First-principles data

| Compound | Space group | Theory | Result |
|---|---|---|---|
| CaRu2S6 | P-31m | SevenNet-0 (machine-learned potential) | shear modulus (VRH average) 28.39 GPa; modulus of elasticity (Hill average) 76.53 GPa; elastic modulus C11 119.8 GPa; elastic modulus C12 72.81 GPa; elastic modulus C13 55.21 GPa; elastic modulus C33 149.1 GPa |
| Ni2Pt2Al5Si3 | Fmm2 | MACE-MPA-0 (machine-learned potential) | shear modulus (VRH average) 47.55 GPa; modulus of elasticity (Hill average) 127.7 GPa; maximum zone-centre phonon frequency ω_max of the modelled cell 340.5 cm-1; mixing energy relative to NiPtAl4 and NiPtSi4 in the P4/mmm structure -84.79 meV/atom; Poisson's ratio (Voigt–Reuss–Hill average) 0.343; longitudinal sound velocity vl (polycrystalline) 5.553 km/s |
| ScAgZn2 | F-43m | PET-OMat-S (machine-learned potential) | shear modulus (VRH average) 23.33 GPa; modulus of elasticity (Hill average) 64.01 GPa; elastic modulus C11 95.40 GPa; elastic modulus C12 77.26 GPa; elastic modulus C44 43.01 GPa; Poisson's ratio (Voigt–Reuss–Hill average) 0.372 |
| Bi4Se3SCl4 | Pm | PET-OMat-S+D3(BJ) (machine-learned potential) | shear modulus (VRH average) 13.74 GPa; modulus of elasticity (Hill average) 34.89 GPa; maximum zone-centre phonon frequency ω_max of the modelled cell 269.0 cm-1; Poisson's ratio (Voigt–Reuss–Hill average) 0.269 |